Computed values

RPBE//rev-vdW-DF2 predicts that the reaction Al(N(CH3)2)2(iPr-amd)* → Al(N(CH3)2)2* + iPr-amd* on Al-terminated Ni2Al3(10-11) (iPr-amd: N,N'-diisopropylacetamidinate) (remark: this method puts whole depositions too far uphill) has a ΔrE for separately adsorbed species of -0.90 eV.
rev-vdW-DF2//r²SCAN+rVV10 predicts that the reaction H2(g) + CH3* → H* + CH4(g) (exchange with a surface group; the molecule's H atom bonds to the surface group's C atom, and the rest of the molecule stays on the surface) at a surface Ga atom on otherwise clean GaAs(001)-c(4×4)α (a neighbouring As bears H, the dimer is the middle one of its block, 1.28 nm² cell) (remark: not checked against measurements) has an energy of reaction between isolated reactants and isolated products of 0.53 eV, an E(separated products, best site found) − E(separated reactants) of -0.27 eV and an energy of reaction from isolated reactants to adsorbed products, before any product desorbs of 0.39 eV.
optB88-vdW//rev-vdW-DF2 gives the reaction CHCHCCHCHCHCCO* → CHCHCCHCHCHC* + CO* on Rh(100) (remark: not checked against measurements) a ΔrE for separately adsorbed species of -0.62 eV.
optB88-vdW//rev-vdW-DF2 predicts that the reaction Co(iPr-dad)* → Co(CH3CH(CH3)NCHCNCH(CH3)CH3)* + H* on Co/Si-terminated CoSi2(110) (iPr-dad: 1,4-diisopropyl-1,4-diazabutadiene) (remark: this method puts whole depositions too far uphill) has a ΔrE for separately adsorbed species of 0.28 eV.
optB88-vdW//rev-vdW-DF2 predicts that the HfSi(210) surface reaction SiCl2F2* → SiCl2F* + F* (Si-terminated slab, cell edges b < c < a) (remark: not checked against measurements) has a ΔrE for separately adsorbed species of -1.73 eV.
optB88-vdW//rev-vdW-DF2 gives the elementary step Al(CH3)3* → Al(CH3)2* + CH3* on NiAl(110) (Al/Ni termination) precovered with 3.2 PF3 per nm² (slab cell with a surface area of 0.94 nm²) (remark: this method puts whole depositions too far uphill; it may split as it lands) a ΔrE for separately adsorbed species of -0.34 eV.
rev-vdW-DF2//r²SCAN+rVV10 predicts that the etch step *PdBr + *Br → PdBr2(g) (the Pd is an adatom, and takes Br from the terrace) on Pd(111) with 3.8×10¹⁴ Br/cm² on its terrace (1.05 nm² slab cell) (remark: not checked against measurements; its electronic state is in doubt; the open-shell product is less sure) has a net reaction energy after product desorption of 3.31 eV, a desorption energy (E_des) of the gas-phase product of 3.65 eV and an E_des of the product from its lowest-energy adsorbed state found of 3.72 eV.
r²SCAN+rVV10//rev-vdW-DF2 gives the reaction SiH2I2* → SiH2I* + I* on Si-terminated IrSi(011) (axes b < a < c) precovered with 8.3 I per nm² (1.57 nm² cell) (remark: not checked against measurements; the layer rearranges into a higher form than its reference, and a lower one may exist; an adsorbed state may be short-lived) a ΔrE for separately adsorbed species of 1.12 eV.
r²SCAN+rVV10 gives the reaction O-H* + Zr(NEtMe)4 → O-Zr(NEtMe)3* + HNEtMe (first ligand exchange) on amorphous Ta2O5 with an areal OH density of 4.7 groups/nm² (in-plane supercell area 1.27 nm²) (remark: not checked against measurements; one patch of a glass that a learned potential made) an energy of reaction between isolated reactants and isolated products of -1.73 eV, an E(separated products, best site found) − E(separated reactants) of -2.36 eV, an energy of reaction from isolated reactants to adsorbed products, before any product desorbs of -2.85 eV and an E_des of the gaseous product of 1.12 eV.
RPBE//rev-vdW-DF2 predicts that the reaction ScCp3* + H* → ScCp2* + CpH* on Sc/Si-terminated ScSi(010) (axes c < a < b) (remark: this method puts whole depositions too far uphill; an adsorbate's ring lies on the surface, and has nearly left its metal) has a ΔrE for separately adsorbed species of 0.08 eV.
optB88-vdW//rev-vdW-DF2 predicts that the reaction CH2CH* → CH2* + CH* on Al/Ru-terminated RuAl(110) (remark: not checked against measurements) has a ΔrE for separately adsorbed species of -0.13 eV.
optB88-vdW//rev-vdW-DF2 predicts that the reaction CCC* → C2* + C* on Al/Cu-terminated η2-CuAl(001) (axes b < c < a) (remark: not checked against measurements) has a ΔrE for separately adsorbed species of -0.13 eV.
HSE06-D3(BJ)//r²SCAN+rVV10 predicts that the reaction OH* + EtOH → OEt* + H2O (surface group's replacement) on hexagonal wurtzite ZnO(0001) surface hydroxylated with 5.6 bridge-bonded OH per nm² (in-plane supercell area 1.08 nm²) (remark: not checked against measurements; the polar slab has an unscreened field; the product isn't quite the equation's) has an energy of reaction between isolated reactants and isolated products of -0.16 eV, an energy of reaction from isolated reactants to adsorbed products, before any product desorbs of -1.27 eV and an E_des of the gaseous product of 1.11 eV.
r²SCAN+rVV10//rev-vdW-DF2 predicts that H2O2* → 2 OH* on O-precovered Ir(111) (9.7 O/nm²) (slab cell with a surface area of 1.03 nm²) (remark: not checked against measurements; the layer rearranges into a higher form than its reference, and a lower one may exist; the search may have missed a lower arrangement of the layer) has a ΔrE for separately adsorbed species of -1.81 eV.
HSE06-D3(BJ)//r²SCAN+rVV10 gives the etch step *AlF + *O + HF(g) → *AlF-F + *O-H (HF splitting its H-F bond) on fluorine-terminated α-phase Al2O3(0001), terminal F 5.1 nm⁻², bridging F 5.1 nm⁻² (at a site with one Al that starts bonded to O at 1.78, O at 1.80, O at 1.88, O at 1.92, O at 1.97 and F at 1.89 Å, 1.37 nm² cell) (remark: not checked against measurements; an adsorbed atom ends beneath the surface; other bonds change too) an energy of reaction from isolated reactants to product at the most favorable site sampled of 0.93 eV.
RPBE//rev-vdW-DF2 predicts that the reaction PtF6* + Si* → PtF5* + SiF* on the Pt(111) surface (remark: this method puts whole depositions too far uphill) has a ΔrE for separately adsorbed species of -2.55 eV.